Calculations on In$_2$Ir$_2$Sr (space group I4/mmm) with HSE06 (remark: doubtful: it includes the strain energy of another functional's geometry) yield an energy of formation of -0.4 eV/atom.
Calculations on Pd3Te (space group I-4) with r2SCAN-L (remark: doubtful: it includes the strain energy of another functional's geometry) yield an energy of formation of -0.2 eV/atom.
With SOGGA, we obtain for BiScTe$_3$ (space group R3m) (remark: doubtful: it includes the strain energy of another functional's geometry) an energy of formation of -0.7 eV/atom.
With PBEsol, we obtain for HRb$_2$SbSn (space group P2$_1$/m) an energy of formation of -0.3 eV/atom.